First-principles data

Compound, Symmetry, Case, Theory, Remark, ¹⁷O A_iso [MHz], Anisotropic ¹⁷O hyperfine coupling constant b (A∥ = a + 2b) [MHz]
monoclinic HfO2, P21/c, "Mg on Hf's site next to a vacancy of O, charge -1, spin 1/2, on the O site with 3 Hf at a mean 2.08 Å, about C1 symmetry, nucleus: O with 3 Hf at 2.05 to 2.11 Å, 2.11 Å from the atom with the most spin", r2SCAN on HSE06 geometries, in a test radical the isotropic part was over 25% off the all-electron value, -10.4, -3.79